Simulation summary

| formula | case | functional | remark | ⁶⁹Ga A-tensor eigenvalue of least magnitude [MHz] | intermediate-magnitude principal value of the ⁶⁹Ga hyperfine tensor [MHz] | largest-magnitude principal value of the ⁶⁹Ga hyperfine tensor [MHz] |
|---|---|---|---|---|---|---|
| GaN (gallium nitride) | magnesium–zinc defect pair (Mg_{Ga}–Zn_{Ga}), charge -1, spin 1/2, about C1 symmetry, nucleus: Ga with 4 N at 1.92 to 1.95 Å, 1.92 Å from the atom with the most spin, mean of 2 alike | HSE | the isotropic part lacks core polarization | -88.4 | -89.0 | -93.8 |